formula  space group  case  theory  result
LaFe4Sb12  Im-3  -  r2SCAN+DMFT at 600 K with no U on the anions and a fixed double counting, paramagnetic, from the conductivity under 0.5 eV  effective plasma frequency ωp from the DMFT optical spectral weight below 0.5 eV 1.84 eV
ZrTe4  P4/mcc  -  r2SCAN  phonon mean free path at 50% cumulative lattice thermal conductivity at room temperature (BTE, r2SCAN) 52.1 nm; Γ_4ph/Γ_total of heat-carrying phonons at room temperature (r2SCAN, BTE) 3.0 %; fraction of bulk lattice thermal conductivity retained at a grain size of 50 nm at room temperature (r2SCAN) 48.9 %
MgSb2Te4  R-3m  -  HSE06  formation energy from the elements -0.36 eV per atom
BiSc3S6  Fdd2  (013) surface  r2SCAN+rVV10  γ_surf 0.65 J/m2
calcium tellurate (CaTeO4)  Pbcn  -  r2SCANh  static dielectric constant κ 8.8
ordered Ba0.5Sr0.5ZrO3  I4mm  -  r2SCAN+rVV10  net spin moment 0.00 Bohr magnetons per atom
magnesium zirconate (MgZrO3)  R3c  -  phonons at Γ and the response to a field (r2SCAN)  static permittivity entered in the AMSET transport calculation 18.3; effective polar optical phonon energy 82 meV
Pt2SnBi3  R-3  -  r2SCAN+rVV10  cell volume per atom 24.9 Å³/atom